Simulation summary

the aqueous conversion of [Hf(C6H12NO3)(OH)(H2O)2] (capped octahedral, singlet, ligand bound by 3 alcohol O and 1 amine N) to [Hf(C6H12NO3)(OH)(H2O)] (octahedral, singlet, ligand bound by 3 alcohol O and 1 amine N), balanced by liquid water; ligand, in any protonation state: triethanolamine / PBE0-D3(BJ)/SMD//B3LYP-D4 with no outer waters (remark: not checked against measurements) / standard Gibbs energy difference (products − reactants) at 25 °C -6.2 kJ/mol
aqueous conversion of [Y(C2O4)2(H2O)4]⁻ (dodecahedral, singlet, ligand bound by 4 carboxyl O) to [Y(C2O4)2(H2O)5]⁻ (capped square antiprismatic, singlet, ligand bound by 4 carboxyl O), balanced by liquid water; ligand, in any protonation state: oxalate / LC-ωPBE-D3(BJ)/SMD//B3LYP-D4 with no outer waters (remark: not checked against measurements) / standard Gibbs energy difference (products − reactants) at 25 °C 26.3 kJ/mol
aqueous conversion of [Sn(C2H4NO2)(OH)(H2O)] (distorted seesaw, singlet, ligand bound by 1 amine N and 1 carboxyl O) to [Sn(C2H4NO2)(OH)] (trigonal pyramidal, singlet, ligand bound by 1 amine N and 1 carboxyl O), balanced by liquid water; ligand, in any protonation state: glycinate / LC-ωPBE-D3(BJ)/SMD//B3LYP-D4 with no outer waters (remark: not checked against measurements) / standard Gibbs energy difference (products − reactants) at 25 °C -10.1 kJ/mol
aqueous conversion of [Mo(C2H4NO2)(H2O)4]²⁺ (octahedral, quartet, ligand bound by 1 amine N and 1 carboxyl O) to [Mo(C2H5NO2)(OH)(H2O)4]²⁺ (octahedral, quartet, ligand bound by 1 carboxyl O, protonated at amine N), balanced by liquid water; ligand, in any protonation state: glycinate / ωB97M-V/SMD//B3LYP-D4 with 12 explicit outer waters and a learned potential's vibrations (remark: not checked against measurements; unsure by about 10 kJ/mol) / standard Gibbs energy difference (products − reactants) at 25 °C 6.0 kJ/mol
the aqueous conversion of [Sn(C2H6O7P2)(OH)(H2O)]⁻ (distorted seesaw, singlet, ligand bound by 2 phosphoryl O, protonated at alcohol O and phosphoryl O ×2) to [Sn(C2H6O7P2)(OH)]⁻ (trigonal pyramidal, singlet, ligand bound by 2 phosphoryl O, protonated at alcohol O and phosphoryl O ×2), balanced by liquid water; ligand, in any protonation state: 1-hydroxyethane-1,1-diphosphonate / LC-ωPBE-D3(BJ)/SMD//B3LYP-D4 with no outer waters (remark: not checked against measurements) / standard Gibbs energy difference (products − reactants) at 25 °C -8.2 kJ/mol
the aqueous conversion of [Al(C2H4NO2)3] (octahedral, singlet, ligand bound by 3 amine N and 3 carboxyl O) to [Al(C2H4NO2)2(C2H5NO2)(OH)] (octahedral, singlet, ligand bound by 2 amine N and 3 carboxyl O, protonated at amine N), balanced by liquid water; ligand, in any protonation state: glycinate / LC-ωPBE-D3(BJ)/SMD//B3LYP-D4 with no outer waters (remark: not checked against measurements) / standard Gibbs energy difference (products − reactants) at 25 °C 31.6 kJ/mol
aqueous conversion of [Co(C3H2O4)(OH)(H2O)3] (octahedral, singlet, ligand bound by 2 carboxyl O) to [Co(C3H2O4)(OH)(H2O)4] (octahedral, singlet, ligand bound by 1 carboxyl O), balanced by liquid water; ligand, in any protonation state: malonate / LC-ωPBE-D3(BJ)/SMD//B3LYP-D4 with no outer waters (remark: not checked against measurements) / standard Gibbs energy difference (products − reactants) at 25 °C 35.0 kJ/mol
the aqueous conversion of [Zn(C6H8N3O2)(H2O)3]⁺ (octahedral, singlet, ligand bound by 1 amine N, 1 carboxyl O and 1 ring N, protonated at ring N) to [Zn(C6H8N3O2)(H2O)]⁺ (tetrahedral, singlet, ligand bound by 1 amine N, 1 carboxyl O and 1 ring N, protonated at ring N), balanced by liquid water; ligand, in any protonation state: L-histidinate / ωB97M-V/SMD//B3LYP-D4 with no outer waters (remark: not checked against measurements) / standard Gibbs energy difference (products − reactants) at 25 °C 19.1 kJ/mol
aqueous conversion of [Sc(C6H5O7)(H2O)4] (distorted pentagonal bipyramidal, singlet, ligand bound by 1 alcohol O and 2 carboxyl O, protonated at carboxyl O) to [Sc(C6H5O7)(H2O)5] (square antiprismatic, singlet, ligand bound by 1 alcohol OH and 2 carboxyl O, protonated at coordinated alcohol O), balanced by liquid water; ligand, in any protonation state: citrate / ωB97M-V/SMD//B3LYP-D4 with no outer waters (remark: not checked against measurements) / standard Gibbs energy difference (products − reactants) at 25 °C 26.0 kJ/mol
aqueous conversion of [Ce(H2P2O7)(H2O)7]⁺ (capped square antiprismatic, doublet, ligand bound by 2 phosphoryl O, protonated at phosphoryl O ×2) to [Ce(H2P2O7)(H2O)7]⁺ (dodecahedral, doublet, ligand bound by 1 phosphoryl O, protonated at phosphoryl O ×2), ligand, in any protonation state: pyrophosphate / LC-ωPBE-D3(BJ)/SMD//B3LYP-D4 with no outer waters (remark: not checked against measurements) / standard Gibbs energy difference (products − reactants) at 25 °C 7.8 kJ/mol
aqueous conversion of [Y(C3H2O4)(OH)(H2O)4] (pentagonal bipyramidal, singlet, ligand bound by 2 carboxyl O) to [Y(C3H2O4)(OH)(H2O)5] (dodecahedral, singlet, ligand bound by 2 carboxyl O), balanced by liquid water; ligand, in any protonation state: malonate / LC-ωPBE-D3(BJ)/SMD//B3LYP-D4 with no outer waters (remark: not checked against measurements) / standard Gibbs energy difference (products − reactants) at 25 °C 20.9 kJ/mol
aqueous conversion of [Pd(C10H12N2O8)]²⁻ (square planar, singlet, ligand bound by 2 amine N and 2 carboxyl O) to [Pd(C10H12N2O8)(H2O)]²⁻ (square planar, singlet, ligand bound by 2 amine N and 1 carboxyl O), balanced by liquid water; ligand, in any protonation state: ethylenediaminetetraacetate / PBE0-D3(BJ)/SMD//B3LYP-D4 with no outer waters (remark: not checked against measurements) / standard Gibbs energy difference (products − reactants) at 25 °C 17.2 kJ/mol